DFT results

At the PBEsol on r2SCAN geometries level, one impact of a neutral 25 eV Ar atom on Si(100)-(2×1) surface with all dimers doubly occupied by F (one per dimer atom) (incident along the normal, aimed at a point 0.1 Å from the highest atom, which is F, on a line that passes 0.11 Å from F 1.5 Å above the top and 0.60 Å from Si at the top, slab at 0 K) (remark: not checked against measurements; one trajectory, not a mean) shows a residual energy change ΔE (relaxed slab and departed species at rest minus unperturbed slab and free projectile) of 2.77 eV.